Sr3CuZr4(AsO4)8 (space group P1, triclinic) was studied in DFT (PBEsol), where its bulk modulus equals 54 GPa.
Within DFT (r2SCAN), PuIn4 (space group Imma, orthorhombic) is found to have a bulk modulus of 55 GPa.
LiMg14AlO16 (space group Pmmm) was studied in DFT (r2SCAN), where its bulk modulus equals 166 GPa.
Within DFT (r2SCAN), clinoenstatite (MgSiO3) (space group P21/c) is found to have a bulk modulus of 116 GPa. Measurements on it find a bulk modulus of 111 GPa (clinoenstatite P21/c).